DFT results

With r2SCAN+rVV10, we obtain for a surface O atom (bonded to 3 Zn; 2.7 Å below the adsorbate-free surface's top heavy atom) beside intact adsorbed iPrOH on wurtzite ZnO(10-10) face after fluorination to 11.9 F atoms per nm² (coverage 0.75 per nm²) (remark: the surface is metastable, as it has a lower form; a bond of the surface opens) a shortest bond length O-Zn of 1.88 Å and a longest bond length O-Zn of 1.91 Å.